First-principles data

crystal; space group; method; D_calc [g cm⁻³]; mean distance to the closest neighbouring atom [Å]; unit-cell edge length a [Å]; unit-cell edge length b [Å]; unit-cell edge length c [Å]; angle β between the conventional lattice vectors a and c [°]
monoclinic Ge₅Se₂I₆; C2/m, monoclinic; r2SCAN+rVV10; 5.251; 2.795; 13.64; 4.159; 14.45; 98.11